Simulation summary

Crystal & Symmetry & Case & Theory & Remark & E$_f$ [eV] \\
\hline
FeAlO$_4$ & #109 & v$_\text{O}^{0}$ center (next to 2 Al and 1 Fe), supercell size: 36 atoms, reference: pure elements & r²SCAN+rVV10 & not the ground state & 1.62 \\
ordered Cd$_{0.25}$Hg$_{0.75}$Te & #115 & v$_\text{Te}^{0}$ center (next to 4 Hg), supercell size: 32 atoms, reference: pure elements & PBEsol & - & 1.84 \\
Cd$_3$Se$_2$Te & #119 & Se$_\text{i}^{0}$ center, supercell size: 30 atoms, reference: pure elements & SOGGA & doubtful: it includes the strain energy of another functional's geometry & 0.86 \\
CaNiSi$_3$ & #107 & v$_\text{Ni}^{0}$ center, supercell size: 25 atoms, reference: pure elements & PET-OMat-S (machine-learned potential) & - & 2.57 \\
V$_3$C & #59 & Va$_\text{V}^{0}$ center (15-fold site), supercell of 32 atoms, under carbon-rich conditions & PBEsol & - & 3.14 \\
zinc blende beryllium polonide & - & Po$_\text{i}^{0}$ center, supercell of 32 atoms, under polonium-rich conditions & PBEsol & doubtful & 5.87 \\
YFeGe2 & R-3m & neutral Y vacancy, 32-atom cell, from the pure elements & optB86b-vdW & not the ground state; doubtful: it includes the strain energy of another functional's geometry & 3.66 \\
Mg$_{14}$InSn & #123 & Mg$_\text{i}^{0}$ center, supercell size: 32 atoms, reference: pure elements & HSE06 & doubtful: it includes the strain energy of another functional's geometry & 2.06 \\